vdW-DF2 gives the (11-20) surface plane of Mg2Pd4In3 (space group P-3m1, no. 164) (6.8 Å thick film) (remark: doubtful: it includes the strain energy of another functional's geometry) a surface energy per unit area of 0.40 J m⁻².